DFT (LDA) run on Be₂Zn₂CdSSe₄ (No. 44) finished: effective mass of electrons = 0.15 m0
DFT-r2SCAN run on Cs₃MoO₃F₃ (No. 146), Cl on the O site, 1 of 9 replaced finished: M_tot per cell = 1 μ_B
r²SCAN+SOC run on Zr₂V₃Cr (No. 166), Na on the Zr site, 1 of 8 replaced finished: ΔE_sub = 3.6 eV
DFT-HSE06 run on PdNiF₆ (112̄0) (No. 148), t_film = 7.4 Å finished: largest local spin magnetic moment μ_spin = 1.795 μ_B